First-principles data

When antiperovskite Sc$_3$TlC is calculated with r2SCAN, the formation enthalpy is -0.76 eV/atom.

We ran r2SCAN on the strontium manganese oxide SrMn$_2$O$_4$ (No. 40) and found that its mass density is 5.26 g/cc, its formation energy ΔE$_{cp}$ relative to the most competing phases is 47 meV/atom and its atomization energy per atom is 5.21 eV/atom.

When the calcium copper sulfide CaCu$_2$S$_2$ (No. 141) (compare: structure) is calculated with PBE, the bandgap (GGA-PBE) is 1.64 eV.

We ran r2SCAN+rVV10 on the thallium yttrium selenide TlY$_5$Se$_8$ (No. 82) and found that its net magnetization is 0.00 Bohr magnetons per atom.

We ran HSE06 with spin-orbit coupling on the strontium aluminum tin hydride SrAlSnH (No. 156) and found that its difference between the direct and fundamental band gaps (HSE06+SOC) is 0.77 eV and its HSE06 energy gap without minus with spin-orbit interaction is 0.15 eV.

When Rb3TlF6 (Fm-3m) is calculated with r2SCAN0, the computed minimum direct band gap is 7.31 eV, the mass density is 4.50 g/cc and the formation energy ΔE$_{cp}$ relative to the most competing phases is 57 meV/atom.

We ran r2SCAN on the lutetium magnesium tantalum nitride LuMg$_2$TaN$_4$ (No. 15) and found that its mass density is 8.49 g/cc, its formation energy ΔE$_{cp}$ relative to the most competing phases is 52 meV/atom and its atomization energy per atom is 5.81 eV/atom.

We ran HSEsol on CaGe2Cl4 (C2/m) and found that its net magnetization is 0.00 Bohr magnetons per atom.

When Rb$_2$In$_3$ intermetallic (No. 139) is calculated with HSE06, the computed E$_{gap}$ is 0.50 eV.

When Ca3S2Br2 (R-3m) is calculated with vdW-DF-cx, the formation enthalpy is -2.20 eV/atom.

We ran r2SCAN on Ba$_2$Ca$_3$Sb$_3$As (No. 193) and found that its average volume per atom is 34.9 Å³/atom.

We ran r2SCAN on the hafnium chromium phosphide HfCrP (No. 62) and found that its max. atomic moment is 2.40 μ_B, its magnetization is 0.00 T, its absolute spin polarisation at the Fermi level is 0.0 % and its energy of the lowest non-ferromagnetic order relative to the ferromagnetic state is -170 meV per magnetic atom.